Calculated properties

| Compound | Symmetry | Method | Remark | Highest Γ-point phonon frequency [cm⁻¹] |
|---|---|---|---|---|
| BaZn₂O₃ | Pna2₁, No. 33 | DFT-r2SCAN | without LO-TO splitting | 593 |